DFT results

| crystal | system | functional | remark | result |
|---|---|---|---|---|
| SiO₂(101) (α-cristobalite, single SiOH: 4.9 nm⁻²) | C atom (in C9H16HfN2; bonded to H, 2 C and Hf; one of 5 alike) of the adsorbed product of the step O-Hf(C5H5)(NMe2)2* + H → O-Hf(C5H5)(NMe2)(NMeCH2)* + H2 (earlier: HfCp(NMe2)3 binds at O-H and loses NMe2 as HNMe2), areal coverage of 0.61 per square nanometer | HSE06 ΔSCF on r2SCAN+rVV10 geometries | its lab check passed, but had no case like this; the product may have lower forms | core-level C 1s binding energy (from the vacuum level of the adsorbate-free surface, calibrated to one measured line) 290.28 eV |
| clean (111) surface of copper | reaction Hf(NEtMe)4 → C12H31HfN4* + H* (by C-H scission; Hf(NEtMe)4 = tetrakis(ethylmethylamido)hafnium) at a full inhibitor layer of ethanol (bound by EtOH → C2H5O* + ½ H2; 4.7 per nm²), lateral cell area 1.48 nm², under 10 Pa of gas | transition-state theory on optB88-vdW//r2SCAN+rVV10 | not checked against measurements; an unconfirmed saddle; assumes that the H is carried off; the inhibitors move aside, over an unknown barrier; with estimated vibrations | log10 of the net rate per site in s⁻¹, ignoring competing reactions (150 °C) -13.3; log10 of the net rate per site in s⁻¹, ignoring competing reactions (250 °C) -11.6; log10 of the net rate per site in s⁻¹, ignoring competing reactions (350 °C) -10.4 |